At the HSE06 level, In6P4SbAs [C222] shows an orientationally averaged effective hole mass (harmonic average) of 0.132 m_e.
According to rev-vdW-DF2, IrAsTe [Pca21] has an orientationally averaged effective hole mass (harmonic average) of 0.329 m_e.
According to rVV10, ZrSn2S5Se [Cm] (remark: doubtful: the gap is so narrow that the bands may be inverted) has an orientationally averaged effective hole mass (harmonic average) of 0.561 m_e.
At the r2SCAN+D3(BJ) level, ScAgF4 [P21/c] shows an orientationally averaged effective hole mass (harmonic average) of 3.068 m_e.